Calculations on BaPdWO6 in No. 149 (temperature: 300 K) with DFT (r2SCAN) yield a median mean free path Λ of thermal energy carriers of 17 nm, a thermal-conductivity-weighted median phonon group velocity of 2.3 km s⁻¹ and a median lifetime of the phonons responsible for heat conduction of 7.7 ps.
Calculations on LiB13C2 in Imma (at 600 K) with DFT (r2SCAN) yield a median mean free path Λ of thermal energy carriers of 13 nm, a thermal-conductivity-weighted median phonon group velocity of 7.6 km s⁻¹ and a median lifetime of the phonons responsible for heat conduction of 1.7 ps.
With r2SCAN+U, we obtain for Mn2(HPO3)F2 in Pnma (at 600 K) a median mean free path Λ of thermal energy carriers of 9.9 nm, a thermal-conductivity-weighted median phonon group velocity of 2.7 km s⁻¹ and a median lifetime of the phonons responsible for heat conduction of 3.5 ps.
Calculations on Ca3RuO6 in No. 148 (temperature: 300 K) with DFT (r2SCAN) yield a median mean free path Λ of thermal energy carriers of 49 nm, a thermal-conductivity-weighted median phonon group velocity of 3.2 km s⁻¹ and a median lifetime of the phonons responsible for heat conduction of 13 ps.
With DFT (r2SCAN), we obtain for Ca4SnS5 in No. 79 (temperature: 600 K) a median mean free path Λ of thermal energy carriers of 6.4 nm, a thermal-conductivity-weighted median phonon group velocity of 2.7 km s⁻¹ and a median lifetime of the phonons responsible for heat conduction of 2.5 ps.
Calculations on ZrSnSe4 in Imm2 (at 600 K) with r2SCAN+rVV10 yield a median mean free path Λ of thermal energy carriers of 14 nm, a thermal-conductivity-weighted median phonon group velocity of 1.9 km s⁻¹ and a median lifetime of the phonons responsible for heat conduction of 6.5 ps.
With DFT (r2SCAN), we obtain for HoP5 in P21/m (at 600 K) a median mean free path Λ of thermal energy carriers of 39 nm, a thermal-conductivity-weighted median phonon group velocity of 2.9 km s⁻¹ and a median lifetime of the phonons responsible for heat conduction of 11 ps.
With DFT (r2SCAN), we obtain for paratellurite (tellurium dioxide) (temperature: 600 K) a median mean free path Λ of thermal energy carriers of 7.2 nm, a thermal-conductivity-weighted median phonon group velocity of 2.1 km s⁻¹ and a median lifetime of the phonons responsible for heat conduction of 3.8 ps.